BeGeN₂ [Pna2₁]; DFT (r2SCAN); algebraically smallest principal piezoelectric strain constant under a polar-axis field: -0.5 pC/N; k²_max (thickness-shear mode): 0.2 %; highest e31,f of a substrate-clamped film: 0.24 C/m2; maximum energy harvesting figure of merit e31,f²/ε: 0.7 GPa